Calculated properties

Q: What does r2SCAN+rVV10 give for a surface Zn atom (bonded to 3 O and 2 F; 1.1 Å below the surface's top heavy atom; one of 6 alike) of fluorinated wurtzite ZnO(0001), with 5.6 bridging F per nm² (remark: the slab has an unscreened polarization field)?
A: The shortest Zn–O bond length is 1.98 angstrom, the distance from Zn to its farthest bonded O neighbor is 2.04 angstrom and the d(Zn–F) is 2.18 angstrom.

Task: estimate the r2SCAN+rVV10 result for a surface Zn atom (bonded to 4 O; 2.6 Å below the adsorbate-free surface's top heavy atom) beside intact adsorbed ZrCl4 on amorphous InGaZnO4 with 6.9 OH per nm² (coverage 0.86 per nm²) (remark: one small patch, and a learned potential made the glass; the surface is metastable, as it has a lower form; a bond of the surface opens).
Answer: shortest Zn–O bond length 1.89 angstrom and distance from Zn to its farthest bonded O neighbor 2.01 angstrom